Computed values

Cs5PtAu3 in Cmcm by HSE06 → calculated band-gap energy 1.9 eV
Na3AlB2O6 in #2 by r2SCAN → formation enthalpy -2.5 eV per atom
GaAuCs in #121 by r2SCAN → net magnetization 0.0 μB/atom
Cd2AsCl2 in #14 by r²SCAN+rVV10 → calculated band-gap energy 1.4 eV
Pd3MnO4 in #65 by HSE06 → maximum atomic magnetic moment μ_max 4.11 μB, net magnetization 0.00 T
Ag3SrRa2Sb3 in #182 by r²SCAN+rVV10 → calculated band-gap energy 0.4 eV
Lu2TlCsSe4 in #10 by HSEsol → calculated min. direct gap 2.35 eV, ρ 7.15 g/cm^3, energy above the lowest-energy combination of other phases 39 meV per atom
LuTl3 in Pm-3m by PBE → formation enthalpy -0.1 eV per atom
U2Mo3Si4 in P21/c by r2SCAN → ρ 9.58 g/cm^3, energy above the lowest-energy combination of other phases -59 meV per atom, cohesive energy 5.65 eV per atom, electronic density of states at the Fermi level N(E_F) 0.64 per eV per atom
Cs4K3NiO8 in #2 by r²SCAN+U (remark: the magnetic order is undecided) → maximum atomic magnetic moment μ_max 0.79 μB, net magnetization 0.02 T, magnitude of the spin polarization at the Fermi level 92 %
CoMn2Ge2 in #12 by r2SCAN → ρ 7.24 g/cm^3, cohesive energy 3.97 eV per atom, electronic density of states at the Fermi level N(E_F) 0.517 per eV per atom
InLi3Br6 in #15 by r²SCAN+rVV10 → net magnetization 0.0 μB/atom
CsCr2Cl6 in Fd-3m by PBE → cell volume per atom 28 Å3/atom
ZnPd(CN)2 in Cmcm by PBEsol → cell volume per atom 16 Å3/atom
InHg2LiTe4 in #121 by r²SCAN+rVV10 → bulk modulus K 34 GPa
Co2Ta3SiB2 in #63 by PBE → ρ 12.29 g/cm^3, cohesive energy 7.07 eV per atom, electronic density of states at the Fermi level N(E_F) 0.68 per eV per atom